{"formula": "intermetallic Hf2CuPd", "sg": "Fm-3m, No. 225", "xc": "HISS", "density of states within about 0.2 eV of the Fermi level [states/eV per atom]": 0.765, "mean Fermi velocity [10⁵ m/s]": 4.543}
{"formula": "intermetallic InGaBi2", "sg": "P-4m2, No. 115", "xc": "BLYP", "density of states within about 0.2 eV of the Fermi level [states/eV per atom]": 0.183, "mean Fermi velocity [10⁵ m/s]": 4.542}